Crystal  Space group  Case  Method  Remark  Result
zinc-blende CdS  F-43m  Si substituting for S, 1 in 16  DFT (LDA)  -  net magnetic moment of the simulation cell (spin only) 2 μB; max. atomic spin moment ms 0.843 μB
MnSe2O5  C2/c  neutral Se interstitial, 32-atom cell  optPBE-vdW  -  net magnetic moment of the simulation cell (spin only) 20 μB; max. atomic spin moment ms 4.490 μB
tetragonal MgBeSi2P4  I-4, tetragonal  substitutional In on the Si site (In_{Si}) (site 1 of 2), 1 in 10  DFT-PBEsol  doubtful: the moment doesn't fit the electron count, so bands are partly filled on this k-mesh  net magnetic moment of the simulation cell (spin only) 0.813 μB; max. atomic spin moment ms 0.046 μB
MgZnSnO4  Cm  neutral Sn vacancy (4-fold site), 28-atom cell  WC  -  net magnetic moment of the simulation cell (spin only) 4 μB; max. atomic spin moment ms 0.656 μB
monoclinic InVO4  C2/m, monoclinic  substitutional Ge on the O site (Ge_{O}) (site 4 of 5), 1 in 16  DFT (r2SCAN)  -  net magnetic moment of the simulation cell (spin only) 2 μB
orthorhombic ordered Hf0.25Ti0.75O2  Immm, orthorhombic  substitutional F on the O site (F_{O}) (site 2 of 3), 1 in 32  optB88-vdW  -  net magnetic moment of the simulation cell (spin only) 0.930 μB; max. atomic spin moment ms 0.126 μB
Ba6Ni5O15  R32  Ga substituting for Ni (site 2 of 3), 1 in 5  r2SCAN+rVV10  -  net magnetic moment of the simulation cell (spin only) 1 μB; max. atomic spin moment ms 0.479 μB
monoclinic Hg3Zn3SeTe5  Pm, monoclinic  substitutional Au on the Hg site (Au_{Hg}) (site 3 of 3), 1 in 6  DFT (LDA)  doubtful  net magnetic moment of the simulation cell (spin only) 0.296 μB; max. atomic spin moment ms 0.038 μB